Computed values

GGA-PBEsol predicts that a Zn_In center (site 2 of 3) in ordered In0.5Ga0.5N (No. 6) (1 in 6) has an energy of substitution of 1.0 eV.
r2SCAN meta-GGA gives a Ga_Ge center (next to 1 C) in ordered Ge2.5Si4.5C (No. 25) (1 in 20) an energy of substitution of 0.2 eV.
r2SCAN+D4 gives a P_Se center (site 1 of 3) in Cd7ZnS5Se3 (No. 156) (1 in 9) an energy of substitution of 2.2 eV.
r2SCAN+D3(BJ) gives an Ag_Bi center in tetradymite-type Bi2Se2Te (1 in 14) (remark: doubtful) an energy of substitution of 1.8 eV.
TM gives a Hf_Ca center in CaRuPd2Ga4 (No. 166) (1 in 4) (remark: doubtful: it includes the strain energy of another functional's geometry) an energy of substitution of 0.7 eV.
GGA-PBEsol gives a Se_S center in CsCu3S2 (No. 164) (1 in 12) an energy of substitution of 0.4 eV.
r2SCAN+rVV10+SOC gives a Bi_Te center in Pb4S2SeTe (No. 25) (1 in 4) (remark: doubtful: it includes the strain energy of another functional's geometry) an energy of substitution of 1.2 eV.
optB88-vdW gives a Pb_Ga center in LaPd4Ga (No. 65) (1 in 6) (remark: doubtful: it includes the strain energy of another functional's geometry) an energy of substitution of 1.7 eV.
r2SCAN+D3(BJ)-ATM predicts that a S_Br center in Ba2AuO2Br (No. 166) (1 in 4) has an energy of substitution of 2.6 eV.
PET-MAD-S 1.6 (machine-learned potential) predicts that Mo substituting for Pd (site 1 of 4) in Pd20Te7 (R-3) (1 in 20) has an energy of substitution of 1.7 eV.
MS0 gives Sn substituting for Al in RuNiGaAl (Pmmm) (1 in 8) (remark: doubtful: it includes the strain energy of another functional's geometry) an energy of substitution of 2.1 eV.
HSE06 hybrid DFT predicts that a Ta_Nb center (next to 6 Nb and 2 Ti) in TiNb8 (No. 139) (1 in 24) has an energy of substitution of 0.0 eV.
r2SCAN+D3(BJ)+SOC gives Zn substituting for Al (site 1 of 2) in Ga3Al2BAs6 (P1) (1 in 4) (remark: doubtful: it includes the strain energy of another functional's geometry) an energy of substitution of 1.1 eV.
r2SCAN+rVV10 predicts that an Ag_Cu center in BaYCuNiO5 (No. 99) (1 in 4) (remark: doubtful: it includes the strain energy of another functional's geometry) has an energy of substitution of 0.7 eV.
BEEF-vdW gives a Gd_Nb center in L12 NbRu3 (No. 221) (1 in 8) (remark: doubtful: it includes the strain energy of another functional's geometry) an energy of substitution of 1.4 eV.
r2SCAN meta-GGA gives a S_P center in In3NP2 (No. 44) (1 in 10) an energy of substitution of -0.5 eV.
GGA-PBEsol predicts that a Cr_Mn center in Ti2MnFePt2Ga2 (No. 115) (1 in 4) has an energy of substitution of 0.4 eV.
SevenNet-l3i5 (machine-learned potential) predicts that a Cd_In center (site 2 of 2) in Mg12PtIn3 (No. 123) (1 in 6) has an energy of substitution of 0.1 eV.
GGA-PBEsol gives a Sn_Al center (site 4 of 4) in WMoCuAl9 (No. 149) (1 in 27) an energy of substitution of 0.7 eV.
GGA-PBEsol predicts that an As_Cu center in chalcopyrite CuBS2 (1 in 10) has an energy of substitution of 3.8 eV.
GGA-PBEsol predicts that a W_Nb center in NbPt6In (No. 123) (1 in 4) has an energy of substitution of 2.1 eV.
r2SCAN meta-GGA predicts that a Li_Cu center (14-fold site) in Cu17In2 (No. 166) (1 in 34) has an energy of substitution of -0.5 eV.
HSE06 hybrid DFT gives an Al_Sc center (site 1 of 2) in Y3ScO6 (No. 148) (1 in 4) an energy of substitution of 1.7 eV.
r2SCAN+D3(BJ) gives a K atom occupying a Rb lattice site in Cs2RbAlCl6 (Fm-3m) (site fraction 1/4) an energy of substitution of -0.1 eV.